{"compound": "protolysis reaction MoI4(g) + HN(CH3)2(g) → Mo(N(CH3)2)I3(g) + HI(g)", "method": "ωB97M-V//ωB97X-D3(BJ)", "Eckart tunnelling factor κ at 100 °C for the highest TS": 1.6, "Eckart tunnelling factor κ at 200 °C for the highest TS": 1.3, "Eckart tunnelling factor κ at 300 °C for the highest TS": 1.2, "Eckart tunnelling factor κ at 400 °C for the highest TS": 1.2}
{"compound": "an O vacancy with added F near the interface of orthorhombic Hf0.5Zr0.5O2(100) on amorphous SiO2", "system": "3.0 Å into the orthorhombic Hf0.5Zr0.5O2 from interface 1", "method": "HISS", "remark": "one site in one model; not checked against measurements", "fluorine binding energy (positive when bound, relative to the free atom) for a charge-conserving reaction at q = +1 [eV]": 7.05, "binding energy (positive if bound) relative to a free F atom (Fermi level at the CBM of orthorhombic Hf0.5Zr0.5O2) [eV]": 4.45}
{"compound": "tetragonal SrTiO3(001) (SrO termination), clean at the outset, carrying 7.4 adsorbed HBr per nm²", "system": "1.21 nm^2 surface supercell", "method": "r²SCAN+rVV10", "remark": "a rebuilt layer, which a real surface needn't reach", "mean Bader charge before modification of surface O bonded to 1 H of the added atoms [e]": -1.38, "avg. Bader partial charge, surface O carrying 1 added H, after modification [e]": -1.33, "mean length of the intact back bonds to Sr, Ti before the modification (surface O bonded to 1 H of the added atoms) [Å]": 2.440, "mean length of the intact back bonds to Sr, Ti after the modification (surface O bonded to 1 H of the added atoms) [Å]": 2.463}
{"compound": "SiH2I2(ads) → SiH2I(ads) + I(ads) on Si-terminated TaSi2(10-12), CH3-precovered at 7.9 nm⁻²", "system": "cell cross-section 1.53 nm^2", "method": "harmonic transition-state theory on rev-vdW-DF2", "remark": "this method missed its lab check on clean surfaces' barriers; the surface itself rearranges; an adsorbed state may be short-lived; the layer rearranges into a higher form than its reference, and a lower one may exist; the layer has a lower arrangement that the search missed; a lower path, on which other bonds change too, may exist; the barrier may be too low, as DFT didn't follow the whole path", "log₁₀(k_−1/s⁻¹), reverse step, per site with θ = 1 for each reacting adsorbate, T = 300 °C": -9.5}